Computed values

We ran DFT (PBE) on IrCoNiSi6(100) surface in I4mm (d_slab = 5.7 Å) and found that its density of states within about 0.2 eV of the Fermi energy is 0.377 states/eV per atom.
When a film with its surfaces parallel to the (001) planes of tungsten silicide (thickness ~8 Å, As replacing the outermost Si atoms) is calculated with DFT (PBEsol), the density of states within about 0.2 eV of the Fermi energy is 0.696 states/eV per atom.